Calculated properties

clean NiO(100) slab, reaction Ni* + HfCl4(g) → [1 Hf in Ni's place, with 2 Cl adsorbed]* + NiCl2(g) at a top Ni atom (originally bonded to 5 O), 1.38 nm² surface cell / HSE06-D3(BJ)//r²SCAN+rVV10 (remark: not checked against measurements) / ΔE_conv -1.73 eV
clean bixbyite In2O3(111), reaction In* + SnCl4(g) → [1 Sn in In's place, with 1 Cl adsorbed]* + InCl3(g) at a top In atom (originally bonded to 5 O), 1.78 nm² surface cell / r²SCAN+rVV10 (remark: not checked against measurements) / ΔE_conv -1.06 eV